First-principles data

With PBEsol, we obtain for rhombohedral In4GaPSb4 in R3m a bulk modulus B of 47 GPa.

With rVV10, we obtain for monoclinic AsSb3Se4Te2 in Pm a cell volume per atom of 29.3 Å³/atom.

With GAM, we obtain for Ag2GeTe2S in Cmc21 (at 1 GPa) (remark: without LO-TO splitting) a highest optical phonon frequency at Γ of 303 cm⁻¹.

With r2SCAN+SOC, we obtain for rhombohedral Sb3Se2 in R-3m a DOS within ~0.2 eV of E_F of 0.595 states/eV per atom.

Calculations on tetragonal YScSbAsO8 in I-4m2 with LDA (remark: doubtful: it includes the strain energy of another functional's geometry) yield a heat of formation of -2.58 eV atom⁻¹.

With HSE06, we obtain for orthorhombic intermetallic Ru2CuAl in Pmmm (remark: without LO-TO splitting) a highest optical phonon frequency at Γ of 333 cm⁻¹.

With WC, we obtain for Hg2PbGeP4 in I-4 a heat of formation of 0.10 eV atom⁻¹.

With HSE06, we obtain for Pb4CdS5 in R-3m (on the lattice of Pb4CdSe5) a theoretical band gap of 1.26 eV.